Calculated properties

CH2CHC(ads) → CHCHC(ads) + H(ads) on the Ru(10-11) surface was studied in RPBE//rev-vdW-DF2 (remark: not checked against measurements), where its ΔE_r (each adsorbed species calculated separately) equals -0.31 eV.
Within rev-vdW-DF2, CH3CCHC(CH)O(ads) → CH3CCHC(C)O(ads) + H(ads) on the Mo(321) surface (remark: not checked against measurements) is found to have a ΔE_r (each adsorbed species calculated separately) of -0.62 eV.